First-principles data

r2SCAN+rVV10 gives the (0 0 1) face of orthorhombic GeSi3 (Pmma) a surface formation energy of 1.30 J m-2.
r2SCAN+rVV10 predicts that the (1 2 2) face of tetragonal magnesium indium aluminum telluride Mg5InAl9Te20 (I-4) has a surface formation energy of 0.56 J m-2.
r2SCAN+rVV10 predicts that the (0001) face of rhombohedral Nb2CBi2 (R-3m) has a surface formation energy of 0.20 J m-2.
r2SCAN gives the (1 1 1) face of orthorhombic calcium rhenium oxide CaReO4 (Cmcm) a surface formation energy of 0.91 J m-2.
r2SCAN gives the (1 1 3) face of tetragonal Ti-Fe-Co compound Ti2FeCo5 (P4/mmm) a surface formation energy of 2.48 J m-2.
r2SCAN predicts that the (0 0 1) face of monoclinic vanadium aluminum boride V2AlB8 (C2/m) has a surface formation energy of 1.48 J m-2.
r2SCAN gives the (2 1 0) face of tetragonal LiGdHg16Be2Se20 (P-4) a surface formation energy of 0.24 J m-2.
r2SCAN gives the (0001) face of hexagonal titanium niobium vanadium boride TiNb10VB24 (P-6m2) a surface formation energy of 3.06 J m-2.
r2SCAN+rVV10 predicts that the (21-30) face of hexagonal LiSr4SbS3 (P63/mmc) has a surface formation energy of 0.83 J m-2.
r2SCAN predicts that the (01-11) face of trigonal tin telluride SnTe2 (P-3m1) has a surface formation energy of 0.20 J m-2.
r2SCAN gives the (10-11) face of rhombohedral Zr-W-Mo compound Zr4W5Mo3 (R-3m) a surface formation energy of 2.96 J m-2.
r2SCAN predicts that the (11-24) face of hexagonal gadolinium beryllium germanide GdBeGe (P63/mmc) has a surface formation energy of 1.48 J m-2.
r2SCAN+rVV10 gives the (0 0 1) face of tetragonal nickel manganese thorium nitride Ni2Mn2Th5N9 (I4/mmm) a surface formation energy of 2.22 J m-2.
r2SCAN predicts that the (1 7 0) face of orthorhombic Sr-Pd-In compound SrPdIn2 (Cmcm) has a surface formation energy of 0.73 J m-2.
r2SCAN predicts that the (110) surface of NiGe2 (P4/mbm) (no spin) has a surface formation energy of 0.92 J m-2.
r2SCAN gives the (0 0 1) face of tetragonal indium aluminum arsenide InAlAs2 (P-4m2) a surface formation energy of 0.77 J m-2.
r2SCAN gives the (20-21) face of hexagonal Nb-Co-Al compound Nb2Co3Al (P63/mmc) a surface formation energy of 2.57 J m-2.
r2SCAN gives the (0 1 0) face of orthorhombic scandium selenide Sc3Se4 (Cmmm) a surface formation energy of 0.53 J m-2.
r2SCAN predicts that the (2 0 1) face of tetragonal zirconium niobium silicide Zr2NbSi2 (P4/mbm) has a surface formation energy of 2.17 J m-2.
r2SCAN+rVV10 gives the (100) surface of MgHg2Cd2Se5 (I-4m2) a surface formation energy of 0.43 J m-2.
r2SCAN predicts that the (0 1 1) face of triclinic lithium zinc nitride Li13Zn11N12 (P1) has a surface formation energy of 0.85 J m-2.
PBEsol predicts that the (10-14) surface of TiNbN2 (R-3m) has a surface formation energy of 1.40 J m-2.
r2SCAN gives the (20-21) face of hexagonal mercury scandium hafnium nitride HgScHf2N2 (P63/mmc) a surface formation energy of 1.73 J m-2.
r2SCAN predicts that the (0 0 1) face of orthorhombic TiTa2ON4 (Cmcm) has a surface formation energy of 1.11 J m-2.